Calculated properties

* aluminium nitride (AlN), S_N-Ge_Al pair, charge -1, spin 1/2, about Cs symmetry, nucleus: Al with 4 N at 1.86 to 1.91 Å, 3.18 Å from the atom with the most spin, mean of 2 alike: r2SCAN on HSE06 geometries (remark: the isotropic part lacks core polarization) a_iso(²⁷Al) 9.12 MHz, ²⁷Al dipolar hyperfine coupling b (A_∥ = a_iso + 2b) 0.54 MHz
* sapphire (aluminum(III) oxide), Ge_Al-C_Al pair, charge +1, spin 1/2, about C3 symmetry, nucleus: Al with 6 O at 1.79 to 2.16 Å, 3.14 Å from the atom with the most spin, mean of 3 alike: r2SCAN on HSE06 geometries (remark: the isotropic part lacks core polarization) a_iso(²⁷Al) 16.4 MHz, ²⁷Al dipolar hyperfine coupling b (A_∥ = a_iso + 2b) 1.46 MHz
* HfZrO4 (Pc), Al on Zr's site next to N on O's site, polar orthorhombic phase, Hf and Zr in alternate (001) planes, charge +3, spin 1/2, on the O site with 1 Hf and 2 Zr at a mean 2.11 Å, about C1 symmetry, nucleus: Al with 4 O at 1.79 to 1.90 Å, 1 N at 1.94 Å, 1 Hf at 2.92 Å and 1 Zr at 2.92 Å, part of the defect, 1.94 Å from the atom with the most spin: DD-PBE0 on HSE06 geometries (remark: the isotropic part lacks core polarization) a_iso(²⁷Al) 32.7 MHz, ²⁷Al dipolar hyperfine coupling b (A_∥ = a_iso + 2b) 5.25 MHz